C diffusion along the coincidence interface of Ru(0001) with Ta-terminated WC-type TaN(0001), 16:13 heterointerface supercell, azimuthal angle 13.9°, misfit strain of 2.2% and 2.2% accommodated in TaN / DFT (r2SCAN) (remark: this method missed its lab check; an idealized interface) / relative energy of interstitial C, referenced to the most stable C state there 0.00 eV